Calculated properties

With optB88-vdW, we obtain for the Ca_K defect in KAg2AlF6 (No. 148) (1 in every 4 substituted) (remark: doubtful: it includes the strain energy of another functional's geometry) a substitutional energy of -2.05 eV. With PBEsol, we obtain for the Rb_Cs defect in Cs2TaBr2I4 (No. 12) (1 in every 8 substituted) a substitutional energy of 0.25 eV. Calculations on the Re_Co defect in B2 CoGa (1 in every 16 substituted) with WC (remark: doubtful: it includes the strain energy of another functional's geometry) yield a substitutional energy of 1.37 eV. With r2SCAN, we obtain for the P_Se defect (site 1 of 2) in Hg2Zn2SeTe3 (No. 6) (1 in every 4 substituted) a substitutional energy of 1.13 eV. Calculations on Hf substituting for Ti in ZrTiSe3Te (P3m1) (1 in 4) with r2SCAN (remark: doubtful: it includes the strain energy of another functional's geometry) yield a substitutional energy of -0.55 eV. With HSE06, we obtain for the Na_V defect in α-divanadium pentoxide (1 in every 8 substituted) (remark: doubtful: it includes the strain energy of another functional's geometry) a substitutional energy of 6.75 eV. Calculations on the Co_Cu defect in Cu2ZnGaTe4 (No. 121) (1 in every 8 substituted) with SevenNet-0 (machine-learned potential) yield a substitutional energy of 0.43 eV. With PET-OMat-S (machine-learned potential), we obtain for Se substituting for Te (site 1 of 2) in CdZn3S2Te2 (P3m1) (1 in 8) a substitutional energy of -0.52 eV. With SevenNet-0 (machine-learned potential), we obtain for a vanadium-on-germanium substitution in germanium disulphide (GeS2) (No. 122) (1 in every 16 substituted) a substitutional energy of -1.17 eV. Calculations on the Re_Zn defect in ordered chalcopyrite zinc tin diphosphide (1 in every 8 substituted) with r2SCAN yield a substitutional energy of 2.18 eV. Calculations on Hf substituting for La in LaNi4Si (Cmmm) (1 in 6) with r²SCAN+rVV10+SOC (remark: doubtful: it includes the strain energy of another functional's geometry) yield a substitutional energy of -0.11 eV. With PBEsol, we obtain for the Na_Hf defect (6-fold site) in Hf3Si2 (No. 127) (1 in every 18 substituted) a substitutional energy of 3.38 eV. With r²SCAN+SOC, we obtain for the Ge_Pt defect in L12 Pt3Sn (No. 221) (1 in every 24 substituted) (remark: doubtful: it includes the strain energy of another functional's geometry) a substitutional energy of 1.81 eV. Calculations on the P_Sb defect in In3Ga3As5Sb (No. 25) (1 in every 4 substituted) with r²SCAN+SOC (remark: doubtful: it includes the strain energy of another functional's geometry) yield a substitutional energy of -0.54 eV. Calculations on the Ge_Bi defect in a sheet of SiBiTe3 (1 in every 6 substituted) with PBEsol yield a substitutional energy of 0.79 eV. Calculations on the Pd_Nb defect in Mg3Nb6O11 (No. 164) (1 in every 12 substituted) with r2SCAN yield a substitutional energy of 3.84 eV.